First-principles data

At the LDA level, CdAt2 [R-3m, No. 166] shows a min. optical phonon freq. at Γ (imag. as negative) of 14.21 cm⁻¹. According to GGA-PBEsol, LaCu2P2 [P4/nmm, No. 129] has a min. optical phonon freq. at Γ (imag. as negative) of 57.73 cm⁻¹. At the PET-OMAD-S (machine-learned potential) level, Ti2TaGe6 [C222] shows a min. optical phonon freq. at Γ (imag. as negative) of 90.49 cm⁻¹. At the MACE-MPA-0 (machine-learned potential) level, CoPdCuSn [P3m1, No. 156] shows a min. optical phonon freq. at Γ (imag. as negative) of 89.87 cm⁻¹. According to GGA-PBEsol, YMnVSi2 [I-4m2, No. 119] (remark: doubtful) has a min. optical phonon freq. at Γ (imag. as negative) of 124.6 cm⁻¹. According to PET-OMat-S+D3(BJ) (machine-learned potential), InAlS3 [Cmc21] has a min. optical phonon freq. at Γ (imag. as negative) of 42.20 cm⁻¹. At the GGA-PBEsol level, ScTiIr [P-62m, No. 189] shows a min. optical phonon freq. at Γ (imag. as negative) of 67.97 cm⁻¹. According to rigid-ion Morse (force field), BaMgO2 [P4/nmm, No. 129] has a min. optical phonon freq. at Γ (imag. as negative) of 63.02 cm⁻¹.